Calculated properties

According to harmonic transition-state theory on rev-vdW-DF2, the decomposition of surface-bound AlHI2 to surface-bound AlI2 and hydrogen adatom on Mo(110) (remark: this method missed its lab check on barriers; a bond is so stretched that an adsorbate may be little more than its pieces; no saddle, as the path falls straight to the products; a reactant or product has no intact minimum; further bonds break past the saddle) has a base-10 logarithm of the forward reaction rate constant in s⁻¹ at 200 °C of 12.3, a base-10 logarithm of the forward reaction rate constant in s⁻¹ at 300 °C of 12.4 and a base-10 logarithm of the forward reaction rate constant in s⁻¹ at 400 °C of 12.5.
According to HSE06 on r2SCAN+rVV10 geometries, yttrium-doped wurtzite Al0.67Sc0.33N (12.5% of cation sites) (0 GPa, one Al26Sc16Y6N48 quasirandom supercell, spatially uniform +P to −P switching through P6_3/mmc) has a theoretical band-gap energy (at the transition state) of 2.26 eV.